{"compound": "tetragonal WGe2 (tungsten digermanide)", "space_group": "I4/mmm", "system": "+3.6% biaxial strain in the (001) plane", "method": "MS0", "density of states within about 0.2 eV of the Fermi level [states/eV per atom]": 0.224, "mean Fermi velocity [10⁵ m/s]": 4.052, "energy relative to the unstrained cell [meV/atom]": 59.27, "mean in-plane stress, positive in tension [GPa]": 14.68}
{"compound": "trigonal In2B4PSb5", "space_group": "P3m1", "system": "+1.5% biaxial strain in the (0001) plane", "method": "r2SCAN+rVV10", "theoretical band gap [eV]": 0.0}
{"compound": "β-manganese monoboride", "system": "spins up-up-down-down", "method": "LDA", "remark": "doubtful: it includes the strain energy of another functional's geometry", "energy relative to the parallel start [meV per Mn atom]": 38.53}
{"compound": "monoclinic Ga3BP2Sb2", "space_group": "Cm", "method": "SevenNet-l3i5 (machine-learned potential)", "shear modulus (Hill average) [GPa]": 28.12, "Young's modulus (Hill average) [GPa]": 73.68, "elastic constant C11 [GPa]": 106.8, "elastic constant C12 [GPa]": 44.95, "elastic constant C13 [GPa]": 39.71, "elastic constant C33 [GPa]": 119.4}
{"compound": "orthorhombic Pd5Mo3", "space_group": "Pmm2", "method": "PET-OMat-S (machine-learned potential)", "energy of formation [eV/atom]": 0.0}
{"compound": "SnCdZnSe3", "space_group": "Imm2", "method": "GGA-PBEsol", "density [g/cm³]": 5.145, "mean distance to the nearest neighbour [Å]": 2.594, "lattice constant a [Å]": 4.210, "lattice constant b [Å]": 4.235, "lattice constant c [Å]": 19.31, "mean distance from the Sn site to its 4 nearest neighbours [Å]": 2.877}
{"compound": "trigonal Ge9C7", "space_group": "P3m1", "method": "optB88-vdW", "remark": "doubtful: it includes the strain energy of another functional's geometry", "energy of formation [eV/atom]": 0.8}
{"compound": "tetragonal Ni2PtMnW2", "space_group": "P4mm", "system": "+1.6% biaxial strain in the (100) plane", "method": "GGA-PBEsol", "volume [Å³/atom]": 13}
{"compound": "Fe2PbSi", "space_group": "P4/mmm", "method": "GGA-PBEsol", "remark": "without LO-TO splitting", "top optical phonon [cm-1]": 321}
{"compound": "MgIn2O4", "space_group": "Cmce", "method": "LDA", "remark": "doubtful: it includes the strain energy of another functional's geometry", "energy of formation [eV/atom]": -2.1}
{"compound": "CuSn2Te3", "space_group": "Immm", "system": "+3.6% uniaxial strain along [100]", "method": "vdW-DF3-opt2", "density of states within about 0.2 eV of the Fermi level [states/eV per atom]": 0.429}
{"compound": "rhombohedral Bi2Sb2STe5", "space_group": "R3m", "system": "-1% uniaxial strain along [11-20]", "method": "HSE06+D3", "volume [Å³/atom]": 32}